First-principles data

1. Ba5Ho8Mn4O21 (space group I4/m): r2SCAN+U per-atom electron population of the occupied O(2p) states 5.1, mean energy of the filled oxygen 2p states measured from the valence band edge -3.38 eV
2. C10H12N2O3S (space group P-1): r2SCAN+rVV10 per-atom electron population of the occupied C(2p) states 2.7, mean energy of the filled carbon 2p states measured from the valence band edge -4.99 eV, per-atom electron population of the occupied H(1s) states 0.7, mean energy of the filled hydrogen 1s states measured from the valence band edge -5.36 eV, per-atom electron population of the occupied O(2p) states 4.3, mean energy of the filled oxygen 2p states measured from the valence band edge -4.14 eV
3. CaAcSnN3 (space group Pmmn): r2SCAN meta-GGA per-atom electron population of the occupied Ac(6d) states 1.4, mean energy of the filled actinium 6d states measured from the valence band edge -2.55 eV, per-atom electron population of the occupied Ac(5f) states 0.5, mean energy of the filled actinium 5f states measured from the valence band edge -2.21 eV, per-atom electron population of the occupied Sn(5s) states 1.0, mean energy of the filled tin 5s states measured from the valence band edge -8.46 eV
4. Ba2CeCrO6 (space group I4/mmm): r2SCAN+U per-atom electron population of the occupied Ba(5p) states 5.9, mean energy of the filled barium 5p states measured from the valence band edge -11.25 eV, per-atom electron population of the occupied Ce(5d) states 1.7, mean energy of the filled cerium 5d states measured from the valence band edge -3.18 eV, per-atom electron population of the occupied Ce(4f) states 0.9, mean energy of the filled cerium 4f states measured from the valence band edge -1.88 eV
5. C14H12N2O4 (space group P-1): r2SCAN+rVV10 per-atom electron population of the occupied N(2p) states 3.6, mean energy of the filled nitrogen 2p states measured from the valence band edge -3.81 eV
6. SnTe2 (space group R-3m): r2SCAN+rVV10 per-atom electron population of the occupied Sn(5s) states 1.5, centre of gravity of the occupied Sn 5s states with respect to the Fermi energy -7.53 eV, per-atom electron population of the occupied Sn(5p) states 2.3, per-atom electron population of the occupied Te(5s) states 1.8, centre of gravity of the occupied Te 5s states with respect to the Fermi energy -10.95 eV, per-atom electron population of the occupied Te(5p) states 4.2
7. C11H12N4O8Zn2 (space group P-1): r2SCAN+rVV10 per-atom electron population of the occupied Zn(3d) states 9.9, mean energy of the filled zinc 3d states measured from the valence band edge -4.78 eV, per-atom electron population of the occupied C(2p) states 2.4, mean energy of the filled carbon 2p states measured from the valence band edge -5.76 eV, per-atom electron population of the occupied O(2p) states 4.8, mean energy of the filled oxygen 2p states measured from the valence band edge -3.94 eV
8. Ca5(PO4)3Br (space group P6_3/m): r2SCAN meta-GGA per-atom electron population of the occupied P(3p) states 1.0, mean energy of the filled phosphorus 3p states measured from the valence band edge -5.25 eV, per-atom electron population of the occupied O(2p) states 5.2, mean energy of the filled oxygen 2p states measured from the valence band edge -2.95 eV, per-atom electron population of the occupied Br(4p) states 5.7, mean energy of the filled bromine 4p states measured from the valence band edge -1.86 eV